DFT results

At the MACE-MPA-0+D3(BJ) (machine-learned potential) level, Sn3SiO8 in Cmmm shows an energy relative to the Immm ordering of -16.69 meV per atom.
According to SevenNet-l3i5 (machine-learned potential), ordered Ge0.25Si0.75O2 in Cmmm has an energy relative to the Immm ordering of -2.229 meV per atom.